transition-state theory on r²SCAN+rVV10 run on clean Ge(001)-2×1, strained by +1.5% in its plane, reaction SiH2Cl2(g) → SiHCl2* + H* (dissociative adsorption) at the two atoms of one dimer (bare Ge and bare Ge), 2.64 nm² cell (remark: this method missed its lab check on barriers) finished: log10(rate/s⁻¹) per free site from the gas at 1 Torr, 300 °C = 0.6, log10(rate/s⁻¹) per free site from the gas at 1 Torr, 400 °C = 0.7, log10(rate/s⁻¹) per free site from the gas at 1 Torr, 500 °C = 0.8, log10[k(300 °C)/s⁻¹], starting from the adsorbed state = 8.3, log10[k(400 °C)/s⁻¹], starting from the adsorbed state = 8.8, log10[k(500 °C)/s⁻¹], starting from the adsorbed state = 9.2
transition-state theory on r²SCAN+rVV10 run on α-quartz SiO2(0001) at a coverage of 9.7 F nm⁻², etch step (*O)2SiF2 + CF2(g) → (*O)SiF2-CF2-*O (CF2 inserting into the Si-O back bond), computational cell spanning 1.44 nm² in the surface plane (remark: this method missed its lab check on barriers) finished: log10(r/s⁻¹) for barrier crossing per vacant site from the gas at 1 Torr and 25 °C = -8.4, log10(r/s⁻¹) for barrier crossing per vacant site from the gas at 1 Torr and 250 °C = -4.6, log10(r/s⁻¹) for barrier crossing per vacant site from the gas at 1 Torr and 600 °C = -2.4, log base 10 of the per-second reaction rate constant of the adsorbed species at 25 °C = -1.6, log base 10 of the per-second reaction rate constant of the adsorbed species at 250 °C = 3.6
transition-state theory on HSE06-D3(BJ)//r²SCAN+rVV10 run on Si(110) with a monolayer of H (one on each outermost Si atom), etch step (*Si)(*SiH)2Si(OH) + HF(g) → (*Si)(*SiH)SiF(OH) + *SiH2 (HF breaking the Si-Si chain bond), computational cell spanning 1.25 nm² in the surface plane (remark: r2SCAN+rVV10 missed its lab check on barriers) finished: log10(r/s⁻¹) for barrier crossing per vacant site from the gas at 1 Torr and 25 °C = -23.7, log10(r/s⁻¹) for barrier crossing per vacant site from the gas at 1 Torr and 250 °C = -12.4, log10(r/s⁻¹) for barrier crossing per vacant site from the gas at 1 Torr and 600 °C = -6.3, log base 10 of the per-second reaction rate constant of the adsorbed species at 25 °C = -20.8, log base 10 of the per-second reaction rate constant of the adsorbed species at 250 °C = -6.8, log base 10 of the per-second reaction rate constant of the adsorbed species at 600 °C = 0.7
transition-state theory on RPBE//r²SCAN+rVV10 run on bare Re(0001), etch step SF6(g) → 3 F (each on 1 Re) + SF3 (near the surface, with no covalent bond to it), where the SF3 is held as a cation (SF6 breaking its S-F bond), 1.05 nm² cell (remark: not checked against measurements) finished: log10(rate/s⁻¹) per free site, from the gas at 1 Torr and 250 °C = -2.2, log10(rate/s⁻¹) per free site, from the gas at 1 Torr and 600 °C = 0.3
transition-state theory on r²SCAN+rVV10 run on H-covered diamond(001)-2×1, reaction H(g) + H* → H2(g) (abstraction by a radical) at a surface C atom, cell cross-section 1.01 nm² parallel to the surface (remark: this method missed its lab check on barriers) finished: log10(rate/s⁻¹) per free site from the gas at 1 Torr, 700 °C = 5.4, log10(rate/s⁻¹) per free site from the gas at 1 Torr, 900 °C = 5.4
transition-state theory on ωB97M-V//r²SCAN+rVV10 run on otherwise H-covered GaN(0001), reaction NH3(g) + CH3* → NH2* + CH4(g) (exchange with a surface group; the molecule's H atom bonds to the surface group's C atom, and the rest of the molecule stays on the surface) at a surface In atom next to Ga, H on three top atoms in four, a neighbouring Ga bears H, 1.05 nm² cell (remark: not checked against measurements) finished: log10(rate/s⁻¹) per free site from the gas at 1 Torr, 700 °C = 3.1, log10(rate/s⁻¹) per free site from the gas at 1 Torr, 900 °C = 2.9, log10(rate/s⁻¹) per free site from the gas at 1 Torr, 1100 °C = 2.8, log10[k(700 °C)/s⁻¹], starting from the adsorbed state = 5.0, log10[k(900 °C)/s⁻¹], starting from the adsorbed state = 6.3, log10[k(1100 °C)/s⁻¹], starting from the adsorbed state = 7.3
transition-state theory on r²SCAN+rVV10 run on Si0.5Ge0.5(100)-(2×1) with one H per dimer atom, etch step (*Ge)2(*SiH)GeH + H2O(g) → (*Ge)2GeH(OH) + *SiH2 (H2O breaking the Ge-Si dimer bond), simulation cell with a 1.22 nm² cross-section parallel to the surface (remark: this method missed its lab check on barriers; one random arrangement of the alloy) finished: log10(rate/s⁻¹) per free site, from the gas at 1 Torr and 25 °C = -19.4, log10(rate/s⁻¹) per free site, from the gas at 1 Torr and 250 °C = -9.8, log10(rate/s⁻¹) per free site, from the gas at 1 Torr and 600 °C = -4.6, log10 of the kinetic constant in s⁻¹ for the adsorbed molecule passing over the barrier at 25 °C = -13.8, log10 of the kinetic constant in s⁻¹ for the adsorbed molecule passing over the barrier at 250 °C = -2.8
transition-state theory on ωB97M-V//r²SCAN+rVV10 run on bare InP(001)(2×4) mixed-dimer surface, reaction CBr4(g) → CBr3* + Br* (dissociative adsorption; CBr3 goes to the In atom and Br to the P atom) at the two atoms of one dimer (bare In and bare P), cell cross-section 2.77 nm² parallel to the surface (remark: r2SCAN+rVV10 missed its lab check on barriers) finished: log10(rate/s⁻¹) per free site from the gas at 1 Torr, 400 °C = -3.0, log10(rate/s⁻¹) per free site from the gas at 1 Torr, 550 °C = -2.1, log10(rate/s⁻¹) per free site from the gas at 1 Torr, 700 °C = -1.6, log10[k(400 °C)/s⁻¹], starting from the adsorbed state = 5.0, log10[k(550 °C)/s⁻¹], starting from the adsorbed state = 6.3, log10[k(700 °C)/s⁻¹], starting from the adsorbed state = 7.2
transition-state theory on HSE06-D3(BJ)//r²SCAN+rVV10 run on adsorbate-free GaN(10-10), etch step CH3Cl(g) → CH3 (on 1 N) + Cl (on 1 Ga) (CH3Cl breaking its C-Cl bond), computational cell spanning 0.99 nm² in the surface plane (remark: not checked against measurements) finished: log10(r/s⁻¹) for barrier crossing per vacant site from the gas at 1 Torr and 250 °C = -5.4, log10(r/s⁻¹) for barrier crossing per vacant site from the gas at 1 Torr and 600 °C = -2.3, log base 10 of the per-second reaction rate constant of the adsorbed species at 25 °C = -14.0, log base 10 of the per-second reaction rate constant of the adsorbed species at 250 °C = -2.9, log base 10 of the per-second reaction rate constant of the adsorbed species at 600 °C = 3.0
transition-state theory on r²SCAN+rVV10 run on HfF4 (amorphous), ligand transfer F* + SiCl2(CH3)2 → Cl* + SiFCl(CH3)2, which hands Cl to a top Hf atom (originally bonded to 6 F), simulation cell with a 1.39 nm² cross-section parallel to the surface (remark: this method missed its lab check on barriers; one site of one small amorphous model) finished: log10(rate/s⁻¹) per free site, from the gas at 1 Torr and 150 °C = 0.5, log10(rate/s⁻¹) per free site, from the gas at 1 Torr and 250 °C = 0.3, log10(rate/s⁻¹) per free site, from the gas at 1 Torr and 350 °C = 0.3, log10 of the kinetic constant in s⁻¹ for the adsorbed molecule passing over the barrier at 150 °C = 4.7, log10 of the kinetic constant in s⁻¹ for the adsorbed molecule passing over the barrier at 250 °C = 6.1, log10 of the kinetic constant in s⁻¹ for the adsorbed molecule passing over the barrier at 350 °C = 7.1
transition-state theory on RPBE//r²SCAN+rVV10 run on hydroxylated α-Al2O3(0001) surface (15.3 bridging OH nm⁻²), reaction O-AlMeCl* + H2O → O-AlCl(OH)* + CH4 (co-reactant's ligand exchange; following O-H* + AlMe2Cl → O-AlMeCl* + CH4; the grafted Al is bonded to one O and two OH of the surface), cell cross-section 1.37 nm² parallel to the surface (remark: r2SCAN+rVV10 missed its lab check on barriers) finished: log10(rate/s⁻¹) per free site from the gas at 1 Torr, 100 °C = -5.2, log10(rate/s⁻¹) per free site from the gas at 1 Torr, 200 °C = -3.7, log10(rate/s⁻¹) per free site from the gas at 1 Torr, 300 °C = -2.8, log10(rate/s⁻¹) per free site from the gas at 1 Torr, 400 °C = -2.1, log10[k(100 °C)/s⁻¹], starting from the adsorbed state = 2.8, log10[k(200 °C)/s⁻¹], starting from the adsorbed state = 4.7
transition-state theory on HSE06-D3(BJ)//r²SCAN+rVV10 run on clean GaAs(001)-c(4×4)β surface, reaction Ga(CH3)3(g) → Ga(CH3)2* + CH3* (dissociative adsorption) at the two atoms of one dimer (bare As and bare As), central dimer of the block, 1.28 nm² surface cell (remark: r2SCAN+rVV10 missed its lab check on barriers) finished: log10(rate/s⁻¹) per free site from the gas at 1 Torr, 400 °C = -5.3, log10(rate/s⁻¹) per free site from the gas at 1 Torr, 550 °C = -4.2, log10(rate/s⁻¹) per free site from the gas at 1 Torr, 700 °C = -3.5, log10[k(400 °C)/s⁻¹], starting from the adsorbed state = 2.0, log10[k(550 °C)/s⁻¹], starting from the adsorbed state = 3.9, log10[k(700 °C)/s⁻¹], starting from the adsorbed state = 5.2
transition-state theory on ωB97M-V//r²SCAN+rVV10 run on fluorinated monoclinic HfO2(-111), with 18.3 F per nm², ligand transfer F* + SiCl4 → Cl* + SiFCl3, which hands Cl to a top Hf atom (originally bonded to 5 F and 3 O; already with 2 Cl in place of as many F; already 2.8 Å from its original site), 1.31 nm² cell (remark: r2SCAN+rVV10 missed its lab check on barriers; a higher saddle may lie on the way; the barrier may be largely the molecule's release from another site; the starting surface has a lower form; the surface is metastable, as it has a lower form) finished: log10(rate/s⁻¹) per free site, from the gas at 1 Torr and 150 °C = -5.6, log10(rate/s⁻¹) per free site, from the gas at 1 Torr and 250 °C = -4.4, log10(rate/s⁻¹) per free site, from the gas at 1 Torr and 350 °C = -3.6, log10 of the kinetic constant in s⁻¹ for the adsorbed molecule passing over the barrier at 150 °C = -2.2, log10 of the kinetic constant in s⁻¹ for the adsorbed molecule passing over the barrier at 250 °C = 0.5, log10 of the kinetic constant in s⁻¹ for the adsorbed molecule passing over the barrier at 350 °C = 2.3
transition-state theory on HSE06-D3(BJ)//r²SCAN+rVV10 run on amorphous Si2N2O with 1.7 × 10¹⁴ NH2/cm², 3.4 × 10¹⁴ OH/cm² and 3.4 × 10¹⁴ NH/cm², etch step (*NH)2(*O)SiF + HF(g) → (*NH)2SiF2 + *OH (HF breaking the Si-O back bond), cleaving the 1.64 Å bond of the Si initially bound to F, O, N and N at 1.59, 1.64, 1.69 and 1.71 Å, respectively, 1.18 nm² slab cell (remark: r2SCAN+rVV10 missed its lab check on barriers; its edge-sharing tetrahedra may be unusually reactive; one patch of a glass that a learned potential made; one site of one small amorphous model; the surface is metastable, as it has a lower form) finished: log10(r/s⁻¹) for barrier crossing per vacant site from the gas at 1 Torr and 25 °C = -15.3, log10(r/s⁻¹) for barrier crossing per vacant site from the gas at 1 Torr and 250 °C = -7.7, log10(r/s⁻¹) for barrier crossing per vacant site from the gas at 1 Torr and 600 °C = -3.5, log base 10 of the per-second reaction rate constant of the adsorbed species at 25 °C = -11.7, log base 10 of the per-second reaction rate constant of the adsorbed species at 250 °C = -1.5, log base 10 of the per-second reaction rate constant of the adsorbed species at 600 °C = 3.9
transition-state theory on HSE06-D3(BJ)//r²SCAN+rVV10 run on β-Si3N4(0001) with 6.0 F and 6.0 NH per nm², etch step (*N)2(*NH)SiF + HCl(g) → (*N)2SiClF···*NH2 (HCl adding across the Si-N back bond (to *NH)), 1.50 nm² cell (remark: r2SCAN+rVV10 missed its lab check on barriers) finished: log10(r/s⁻¹) for barrier crossing per vacant site from the gas at 1 Torr and 25 °C = -17.4, log10(r/s⁻¹) for barrier crossing per vacant site from the gas at 1 Torr and 250 °C = -9.0, log10(r/s⁻¹) for barrier crossing per vacant site from the gas at 1 Torr and 600 °C = -4.6, log base 10 of the per-second reaction rate constant of the adsorbed species at 25 °C = -12.4, log base 10 of the per-second reaction rate constant of the adsorbed species at 250 °C = -2.4, log base 10 of the per-second reaction rate constant of the adsorbed species at 600 °C = 2.8
transition-state theory on rev-vdW-DF2//r²SCAN+rVV10 run on otherwise H-covered Si(001)-2×1, with one P atom in the nearest like top site that isn't bonded to the site, reaction SiH2Cl2(g) → SiH2Cl* + Cl* (dissociative adsorption) at the two atoms of one dimer (bare Si and bare Si), no H on P, 2.36 nm² cell (remark: r2SCAN+rVV10 missed its lab check on barriers) finished: log10(rate/s⁻¹) per free site from the gas at 1 Torr, 400 °C = 3.0, log10(rate/s⁻¹) per free site from the gas at 1 Torr, 600 °C = 2.6, log10(rate/s⁻¹) per free site from the gas at 1 Torr, 800 °C = 2.5, log10(rate/s⁻¹) per free site from the gas at 1 Torr, 1000 °C = 2.4, log10[k(400 °C)/s⁻¹], starting from the adsorbed state = 11.2, log10[k(600 °C)/s⁻¹], starting from the adsorbed state = 11.3
transition-state theory on ωB97M-V//r²SCAN+rVV10 run on H-passivated AlN(000-1), reaction Ga(CH3)3(g) + H* → Ga(CH3)2* + CH4(g) (exchange with a surface group; the molecule's C atom bonds to the surface group's H atom, and the rest of the molecule stays on the surface) at a surface N atom, three out of four top-layer atoms carry H, 1.00 nm² simulation cell (remark: not checked against measurements) finished: log10(rate/s⁻¹) per free site from the gas at 1 Torr, 1100 °C = 0.5, log10(rate/s⁻¹) per free site from the gas at 1 Torr, 1350 °C = 0.5, log10(rate/s⁻¹) per free site from the gas at 1 Torr, 1600 °C = 0.6, log10[k(1100 °C)/s⁻¹], starting from the adsorbed state = 8.3, log10[k(1350 °C)/s⁻¹], starting from the adsorbed state = 9.2, log10[k(1600 °C)/s⁻¹], starting from the adsorbed state = 9.9
transition-state theory on RPBE//r²SCAN+rVV10 run on bare Cu(111) facet, reaction SiH4 → SiH3* + H* (dissociative adsorption), cell cross-section 0.88 nm² parallel to the surface (remark: r2SCAN+rVV10 missed its lab check on barriers) finished: log10(rate/s⁻¹) per free site from the gas at 1 Torr, 300 °C = -1.0, log10(rate/s⁻¹) per free site from the gas at 1 Torr, 400 °C = -0.4